{"formula": "zirconium nitride (Zr₄N)", "sg": "Cmce, #64", "case": "(110) surface plane, 5.6 Å thick film", "xc": "r2SCAN", "γ_surf [J m⁻²]": 2.2}
{"formula": "ordered Sc₄As₀.₅P₀.₅Bi₃", "sg": "Immm, #71", "xc": "r2SCAN", "volume per atom [Å3/atom]": 25}
{"formula": "intermetallic Ag₄CuIn (110)", "sg": "P4/mmm, #123", "case": "8.4 Å thick film", "xc": "HSE06", "DOS within ~0.2 eV of E_F [states/eV per atom]": 0.319}
{"formula": "intermetallic Y₂IrGa₃", "sg": "P6₃/mmc, #194", "case": "Al atom occupying a Ga lattice site, 1 out of 18", "xc": "r2SCAN", "DOS within ~0.4 eV of E_F [states/eV per atom]": 0.432}
{"formula": "ZrBaSiO₅", "sg": "C2/c, #15", "case": "neutral O vacancy (site 2 of 3), vs. pure elements, 32 atoms/cell", "xc": "LDA", "remark": "doubtful: it includes the strain energy of another functional's geometry", "E_f [eV]": 6.6}
{"formula": "intermetallic WRu₂Al (110)", "sg": "P4/mmm, #123", "case": "4.2 Å thick film", "xc": "PBEsol", "remark": "doubtful", "workfunction [eV]": 4.9}
{"formula": "ordered Mg₀.₄Cd₀.₆S₀.₂Se₀.₈", "sg": "Cm, #8", "case": "neutral Mg vacancy (next to 3 S and 1 Se), supercell of 30 atoms", "xc": "TASK", "remark": "doubtful: the moment doesn't fit the electron count, so bands are partly filled on this k-mesh", "cell spin magnetic moment [μ_B]": 1.577, "maximum atom-resolved spin moment [μ_B]": 0.201}
{"formula": "palladium zirconium antimonide (PdZrSb₂)", "case": "(100) surface slab, ~8 Å thick, indexed on the ordered crystal's axes, outermost Sb replaced by Bi", "xc": "rVV10", "remark": "doubtful", "DOS within ~0.2 eV of E_F [states/eV per atom]": 0.693}
{"formula": "Ta2RuCo5", "sg": "Cmmm", "case": "Pd substituting for Ru, 1 in 4", "xc": "MS-B86bl", "remark": "doubtful: it includes the strain energy of another functional's geometry", "ΔE_sub [eV]": -0.2}
{"formula": "SrCuSeF", "sg": "P4/nmm", "case": "Na substituting for Sr, 25% Na", "xc": "HSE06", "remark": "doubtful", "cell spin magnetic moment [μ_B]": 0.000, "maximum atom-resolved spin moment [μ_B]": 0.000}
{"formula": "Ta2VO6", "sg": "P-31m", "xc": "r2SCAN+SOC", "maximum atom-resolved spin moment [μ_B]": 2.571, "maximum on-site orbital magnetic moment (absolute value) [μ_B]": 0.045}
{"formula": "intermetallic U₂Ir₂Sn (100)", "sg": "P4/mbm, #127", "case": "11.4 Å thick film", "xc": "r2SCAN", "DOS within ~0.2 eV of E_F [states/eV per atom]": 1.080, "spin polarisation near the Fermi level [%]": 54.97, "maximum atom-resolved spin moment [μ_B]": 2.447}
{"formula": "tin oxide (SnO)", "sg": "P2₁2₁2₁, #19", "case": "(010) surface plane, 8.2 Å thick film", "xc": "r2SCAN+D3(BJ)-ATM", "electron affinity χ [eV]": 3.6, "experimental value": "SnO (P4/nmm): electron affinity = 3.8 eV (printed film about 4 nm thick, UPS)"}
{"formula": "lanthanum iridium copper phosphide (La₂Ir₄CuP₃)", "sg": "P4̄m2, #115", "case": "Sb atom occupying a P lattice site (5-fold site), 1 out of 9", "xc": "PBEsol", "ΔE_sub [eV]": 1.3}
{"formula": "Ti2MoGe2Si4", "sg": "C222", "case": "Ga substituting for Ge, 1 in 8", "xc": "PBEsol", "ΔE_sub [eV]": 0.1}
{"formula": "hafnium titanium niobium nitride (HfTi₂NbN₄)", "sg": "P4mm, #99", "case": "As atom occupying a N lattice site (next to 1 Hf, 4 Nb and 1 Ti), 1 out of 16", "xc": "optB88-vdW", "remark": "doubtful: it includes the strain energy of another functional's geometry", "ΔE_sub [eV]": 4.9}